Calculated properties

Calculations on the reaction N-H* + InMe3 → N-InMe2* + CH4 (first ligand exchange) on Si(100)-2×1 covered by NH$_{2}$ and H (one each per dimer), same-side NH$_{2}$ arrangement along the dimer row (1.18 nm² supercell) with r²SCAN+rVV10 (remark: not checked against measurements) yield an adsorption energy before reaction (negative if bound) of -0.98 eV, an overall reaction energy, from separated reactants to separated products of -1.47 eV, an energy change from separated reactants to products still adsorbed on the surface of -1.63 eV and a desorption energy of the gaseous product of 0.16 eV.